Computed values

DFT (r2SCAN) predicts that an O atom (bonded to 2 In and 1 Ga; 3.40 Å from the defect) at an O vacancy (charge +2; the missing O was bonded to 2 In and 1 Ga; nearest metals In at 2.2 Å, Ga at 2.3 Å, In at 2.4 Å, In at 3.3 Å and Ga at 3.6 Å) in amorphous InGaZnO4 of low density (5.53 g/cm³) (remark: not checked against measurements; a learned potential made the glass; without the cell's charged background, about 0.2 eV higher per unit of positive charge; with the core hole its sign may differ) has an O 1s binding energy shift without final-state effects, relative to the O average in the defect-free film of 0.10 eV and an initial-state O 1s core-level binding energy shift relative to the same atom in the defect-free structure of -0.01 eV.